Computed values

Q: What does DFT (r2SCAN) give for a neutral vacancy on the In sublattice (V(In)) (next to 2 As and 2 P) in In5P2AsSb2 (space group Cm, monoclinic) (30-atom supercell, referenced to the pure elements) (remark: doubtful)?
A: The E_form is 3.98 eV.

Q: What does DFT (r2SCAN) give for a neutral vacancy on the Al sublattice (V(Al)) in Zr3CoAl3Sn2 (space group P31m, trigonal) (27-atom supercell, referenced to the pure elements)?
A: The E_form is 2.02 eV.

Q: What does DFT (PBEsol) give for a neutral vacancy on the Ga sublattice (V(Ga)) (site 2 of 3) in Sc4InGa3N8 (space group P3m1, trigonal) (48-atom supercell, referenced to the pure elements) (remark: doubtful: the cell isn't fully relaxed)?
A: The E_form is 6.62 eV.

Q: What does optB88-vdW give for a neutral Sb vacancy (5-fold site) in Sr2IrRh4Sb3 (space group P-4m2) (30-atom cell, from the pure elements) (remark: doubtful: it includes the strain energy of another functional's geometry)?
A: The E_form is 3.25 eV.

Task: estimate the DFT (r2SCAN) result for neutral antisite N on the Ga sublattice (N(Ga)) in Sr2RuGaN (space group P4/mmm, tetragonal) (30-atom supercell, referenced to the pure elements) (remark: doubtful).
Answer: E_form 1.77 eV

Task: estimate the PET-OMAD-S (machine-learned potential) result for a neutral Cu vacancy in Ag2CuSiS4 (space group I-4) (32-atom cell, from the pure elements).
Answer: E_form 1.29 eV

Task: estimate the r²SCAN+SOC result for neutral antisite Pd on the Te sublattice (Pd(Te)) in SrPdTe (space group P63/mmc, hexagonal) (24-atom supercell, referenced to the pure elements) (remark: doubtful: it includes the strain energy of another functional's geometry).
Answer: E_form 2.71 eV

Q: What does hybrid DFT (HSE06) give for neutral antisite Rh on the La sublattice (Rh(La)) in CaLaRh2 (space group P4/mmm, tetragonal) (32-atom supercell, referenced to the pure elements) (remark: doubtful: it includes the strain energy of another functional's geometry)?
A: The E_form is 3.22 eV.